First-principles data

Compound, Space group, Case, Method, Remark, Result
α-cristobalite SiO2(101) with 4.9 Cl per nm², -, "etch step (*O)SiCl3 + HF(g) → *OH + SiCl3F(g) (HF breaking the last Si-O back bond; once the site has reacted with 2 HCl), 1.63 nm² cell", HSE06-D3(BJ)//r2SCAN+rVV10 with a CCSD(T) cluster correction, r2SCAN+rVV10 missed its lab check on barriers, "forward barrier from the adsorbed state 0.99 eV; ΔE‡ measured from the separated reactants 0.78 eV; reverse barrier height measured from the adsorbed product state 1.12 eV; overall reaction barrier, taken as the greatest climb from any state to a later one on the energy profile including desorption 0.99 eV"
amorphous In-Ga oxide (In:Ga = 1:5), -, "O atom (bonded to 3 Ga at 1.89 to 1.95 Å), defect-free, quenched sample 5", LAK on r2SCAN geometries, such values missed their lab check; a learned potential made the glass, NQCC C_Q for ¹⁷O 6.02 MHz
TaAs (tantalum arsenide), No. 109, "freestanding 4.1 nm thick membrane with (001) surface orientation, made, 28 atomic layers, unlike faces with the top one Ta-terminated, 300 K, current along the less conductive in-plane <100> axis", DFT-r2SCAN, "not checked against measurements; the relaxation wasn't fully converged; magnetic here, unlike the bulk, perhaps spuriously; its moments are unsure", ballistic conductance per width G/W at -0.2 eV relative to the Fermi level 12.9 G₀/nm; ballistic conductance per width G/W at -0.1 eV relative to the Fermi level 10.3 G₀/nm; ballistic conductance per width G/W at +0.1 eV relative to the Fermi level 6.22 G₀/nm; ballistic conductance per width G/W at +0.2 eV relative to the Fermi level 6.63 G₀/nm
the reaction Mo((CH3)3CN)2(N(CH3)2)2* + H* → Mo((CH3)3CN)2(N(CH3)2)* + HN(CH3)2* on Si-terminated Mo5Si3(110), -, -, RPBE//rev-vdW-DF2, "the saddle is only one stage's, and another may be higher; DFT didn't follow the whole path", E_a relative to separately adsorbed reactants 1.47 eV
elementary step Si₂H₆* → SiH₃SiH₂* + H* on F-covered Mo(110) with 7.1 preadsorbed F atoms per nm², -, 1.12 nm² cell, RPBE//rev-vdW-DF2, "not checked against measurements; the layer rearranges into a higher form than its reference, and a lower one may exist; an adsorbate has partly split; an adsorbed state may be short-lived; it may split as it lands", energy of reaction with all species adsorbed separately -0.03 eV
ferroelectric orthorhombic hafnium oxide, -, "carbon incorporated on the oxygen sublattice, on the O site with 4 Hf neighbours at a mean 2.18 Å, net spin 1 μB at charge +5 and 0 μB at charge +4", DD-r2SCAN, it has rearranged away from the named sites; one charge is never the lowest (negative U); an unsure charge correction; a lower structure may be missing; such values missed their lab check, emission bandwidth at 0 K for electron capture by a center of charge +5 0.66 eV
OsAl, Pm-3m, "Y on Al's site, rich limits set by the pure elements or spontaneous vacancies, ignoring other compounds", optB86b-vdW on r2SCAN geometries, not checked against measurements, heat of solution of bulk yttrium at the Os-rich limit 1.06 eV; heat of solution of bulk yttrium at the Al-rich limit 1.80 eV
c-boron arsenide, -, "diffusion of interstitial tantalum, path: the lowest for long-range travel, charge 0", DFT-HSE06, not checked against measurements, E_mig 3.23 eV